Within DFT-r2SCAN, BaSrV4N8 in P-31m is found to have a heat of formation of -1.19 eV/atom.